| Crystal | Space group | Functional | Computed Eg^dir − Eg (TASK) [eV] |
|---|---|---|---|
| BaCeN2 | P6_3/mmc | TASK | 0.28 |
| KZn2(BO3)F2 | R32 | TASK | 0.44 |
| AgInTe2 | I-42d | TASK | 0.00 |
| MgZn2S3 | Cmc2_1 | TASK | 0.00 |
| Cs4BaF6 | R-3c | TASK | 0.00 |
| CaGe2O5 | P-1 | TASK | 0.02 |
| Ta2O2(Se2O5)(SeO3)2 | Pc | TASK | 0.00 |
| BaCdSe2 | Pnma | TASK | 0.00 |
| Na3CuO2 | P4_2/mnm | TASK | 0.00 |
| GaSI | Pca2_1 | TASK | 0.00 |
| Cu2MgSiSeS3 | Cm | TASK | 0.00 |
| Rb5O2F | Cmcm | TASK | 0.03 |
| Ba4SrO5 | I4/m | TASK | 0.00 |
| sodium orthovanadate | Pmn2_1 | TASK | 0.05 |
| Ca2AlF7 | Pnma | TASK | 0.00 |
| Mg2CdTe3 | Cc | TASK | 0.00 |
| ZnBeTe2 | I-42d | TASK | 0.10 |
| potassium ditungstate | P2_1/c | TASK | 0.58 |
| BaCaMgP2 | Cmc2_1 | TASK | 0.22 |
| CuGaSnSe4 | I-4 | TASK | 0.00 |
| Ag2BeSiS4 | I-4 | TASK | 0.15 |
| Ag2Cu2TiS4 | I-42m | TASK | 0.26 |
| aluminum monosulfide | R3m | TASK | 1.09 |
| CdZn3S4 | I-42m | TASK | 0.00 |